DFT results

compound & system & theory & remark & result \\
\hline
amorphous InGaZnO4 (cooled at 270 K/ps) & O atom (bonded to 3 In and 1 Ga; 2.91 Å from the defect) at an O vacancy with one H 4.0 Å away (charge -1; as H on metal; the missing O was bonded to 2 In and 1 Ga; the metals nearest to the vacant site are Zn at 1.7 Å, In at 2.0 Å, In at 2.5 Å, Zn at 3.0 Å and Ga at 3.5 Å) & LAK on r²SCAN geometries & such values missed their lab check; a learned potential made the glass; it may ionize in a larger cell; metals trap two of the electrons, and in HSE06 such forms are almost never as stable as charge +1 & quadrupole coupling C_Q of ¹⁷O 1.88 MHz \\
non-crystalline Ga₂O₃ & O atom (bonded to 3 Ga at 1.78 to 1.93 Å), quenched sample no. 6, free of defects & LAK on r²SCAN geometries & such values missed their lab check; a learned potential made the glass & quadrupole coupling C_Q of ¹⁷O 5.23 MHz \\
amorphous gallium zinc oxide with an atomic Ga:Zn ratio of 1:1 & O atom (bonded to 3 Ga; 2.65 Å from the defect) at interstitial H (charge -1; as a hydroxyl; nearest metals Ga at 2.4 Å, Ga at 2.6 Å, Zn at 2.7 Å, Ga at 2.8 Å and Ga at 2.8 Å) & HSE06 on r²SCAN geometries & such values missed their lab check; a learned potential made the glass; metals trap two of the electrons & quadrupole coupling C_Q of ¹⁷O 6.03 MHz \\
amorphous In-Ga-Zn oxide (In:Ga:Zn = 4:1:1) & O atom (bonded to 3 In; 2.97 Å from the defect) at an O vacancy (charge 0; the missing O was bonded to 2 In and 1 Ga; nearest metals Ga at 1.6 Å, In at 1.8 Å, In at 2.5 Å, In at 3.3 Å and In at 3.5 Å) & LAK on r²SCAN geometries & such values missed their lab check; a learned potential made the glass & quadrupole coupling C_Q of ¹⁷O 4.36 MHz \\
amorphous indium gallium oxide with an atomic In:Ga ratio of 1:5 & O atom (bonded to 3 Ga; 2.49 Å from the defect) at interstitial H (charge -1; as a hydroxyl; nearest metals Ga at 2.6 Å, Ga at 2.6 Å, Ga at 2.8 Å, Ga at 2.8 Å and In at 3.0 Å) & r²SCAN & such values missed their lab check; a learned potential made the glass; the structure isn't a minimum in HSE06; metals trap two of the electrons, and in HSE06 such forms are almost never as stable as charge +1; includes a lasting rearrangement of the glass & quadrupole coupling C_Q of ¹⁷O 4.42 MHz; field-gradient asymmetry η 0.27 \\
amorphous oxide with a metal composition of In:Ga:Zn = 2:1:3 & O atom (bonded to 1 In, 1 Ga and 2 Zn; 2.76 Å from the defect) at an O vacancy holding one H (charge -1; as H on metal; the missing O was bonded to 2 In, 1 Ga and 1 Zn; nearest metals In at 2.0 Å, In at 2.2 Å, Zn at 2.5 Å, Ga at 3.0 Å and Zn at 3.1 Å) & LAK on r²SCAN geometries & such values missed their lab check; a learned potential made the glass; metals trap two of the electrons, and in HSE06 such forms are almost never as stable as charge +1; the sign means little, as η is near 1 & quadrupole coupling C_Q of ¹⁷O -2.02 MHz \\
amorphous In-Ga-Zn oxide (In:Ga:Zn = 1:4:1) & O atom (bonded to 2 Ga and 1 Zn; 3.11 Å from the defect) at interstitial H (charge -1; as a hydroxyl; nearest metals Ga at 2.4 Å, Ga at 2.7 Å, In at 2.8 Å, In at 3.0 Å and Ga at 3.1 Å) & r²SCAN & such values missed their lab check; a learned potential made the glass; metals trap two of the electrons, and in HSE06 such forms are almost never as stable as charge +1 & quadrupole coupling C_Q of ¹⁷O 4.91 MHz; field-gradient asymmetry η 0.49 \\
amorphous oxide with a metal composition of In:Ga:Zn = 3:1:1 & O atom (bonded to 3 In and 1 Ga; 2.61 Å from the defect) at interstitial H (charge -1; as a hydroxyl; nearest metals Zn at 2.3 Å, In at 2.4 Å, In at 2.5 Å, In at 3.0 Å and In at 3.2 Å) & LAK on r²SCAN geometries & such values missed their lab check; a learned potential made the glass; it may ionize in a larger cell; metals trap two of the electrons, and in HSE06 such forms are almost never as stable as charge +1 & quadrupole coupling C_Q of ¹⁷O 3.38 MHz \\
amorphous indium gallium oxide with an atomic In:Ga ratio of 1:1 & O atom (bonded to 3 In and 1 Ga; 3.13 Å from the defect) at an O vacancy holding one H (charge +1; as H on metal; the missing O was bonded to 2 In and 1 Ga; nearest metals Ga at 1.7 Å, In at 2.2 Å, In at 2.3 Å, In at 3.6 Å and In at 3.7 Å) & LAK on r²SCAN geometries & such values missed their lab check; a learned potential made the glass & quadrupole coupling C_Q of ¹⁷O 1.20 MHz \\
amorphous gallium zinc oxide with an atomic Ga:Zn ratio of 1:5 & O atom (bonded to 2 Ga and 1 Zn; 2.72 Å from the defect) at an O vacancy holding two H (charge 0; as two H on metals; the missing O was bonded to 2 Ga and 1 Zn; nearest metals Ga at 1.8 Å, Zn at 2.0 Å, Ga at 2.8 Å, Zn at 3.2 Å and Zn at 3.3 Å) & r²SCAN & such values missed their lab check; a learned potential made the glass; includes a lasting rearrangement of the glass; the sign means little, as η is near 1 & quadrupole coupling C_Q of ¹⁷O -4.87 MHz; field-gradient asymmetry η 0.95 \\
amorphous indium gallium oxide with an atomic In:Ga ratio of 1:2 & O atom (bonded to 2 In and 1 Ga at 1.85 to 2.05 Å), quenched sample no. 3, free of defects & r²SCAN with semicore states & such values missed their lab check; a learned potential made the glass & quadrupole coupling C_Q of ¹⁷O 2.59 MHz \\
amorphous indium gallium oxide with an atomic In:Ga ratio of 2:1 & O atom (bonded to 2 In and 1 Ga; to 2 In and 2 Ga without the defect; 3.07 Å from the defect) at interstitial H (charge -1; as a hydroxyl; nearest metals Ga at 2.4 Å, In at 2.5 Å, In at 2.7 Å, In at 2.7 Å and In at 2.8 Å) & HSE06 on r²SCAN geometries & such values missed their lab check; a learned potential made the glass; metals trap two of the electrons, and in HSE06 such forms are almost never as stable as charge +1 & quadrupole coupling C_Q of ¹⁷O 4.25 MHz \\
amorphous Ga-Zn oxide (Ga:Zn = 2:1) & O atom (bonded to 2 Ga and 1 Zn; 2.83 Å from the defect) at interstitial H (charge -1; as H on metal; nearest metals Ga at 1.6 Å, Ga at 2.5 Å, Ga at 2.9 Å, Ga at 3.0 Å and Ga at 3.2 Å) & LAK on r²SCAN geometries & such values missed their lab check; a learned potential made the glass; usually not the lowest form at this charge & quadrupole coupling C_Q of ¹⁷O 5.70 MHz \\
amorphous gallium zinc oxide with an atomic Ga:Zn ratio of 5:1 & O atom (bonded to 3 Ga; 3.11 Å from the defect) at interstitial H (charge +1; as a hydroxyl; nearest metals Ga at 2.4 Å, Ga at 2.5 Å, Ga at 2.9 Å, Ga at 3.0 Å and Ga at 3.0 Å) & r²SCAN & such values missed their lab check; a learned potential made the glass & quadrupole coupling C_Q of ¹⁷O 4.76 MHz; field-gradient asymmetry η 0.80 \\
amorphous oxide with a metal composition of In:Ga:Zn = 1:2:1 & O atom (bonded to 3 Ga and 1 Zn; 3.76 Å from the defect) at interstitial H (charge -1; as a hydroxyl; nearest metals Zn at 2.2 Å, Ga at 2.2 Å, In at 2.7 Å, Zn at 2.8 Å and Ga at 3.1 Å) & r²SCAN & such values missed their lab check; a learned potential made the glass; metals trap two of the electrons, and in HSE06 such forms are almost never as stable as charge +1 & quadrupole coupling C_Q of ¹⁷O 3.54 MHz; field-gradient asymmetry η 0.28 \\
non-crystalline In₂O₃ & O atom (bonded to 4 In; 2.94 Å from the defect) at interstitial H (charge +1; as a hydroxyl; nearest metals In at 2.5 Å, In at 2.6 Å, In at 2.6 Å, In at 3.0 Å and In at 3.4 Å) & HSE06 on r²SCAN geometries & such values missed their lab check; a learned potential made the glass & quadrupole coupling C_Q of ¹⁷O -2.20 MHz \\